First-principles data

formula, space group, system, theory, result
tetragonal Y-Ta-Pt compound Y2TaPt9, P4/mmm, -, DFT-PBEsol, cell length a 4.025 Å; lattice parameter c 12.08 Å
hexagonal strontium palladium copper boride SrPd3CuB, P6/mmm, "neutral vacancy on the palladium sublattice (VPd), periodic cell with 36 atoms", DFT-r2SCAN, largest displacement of a host atom 0.098 Å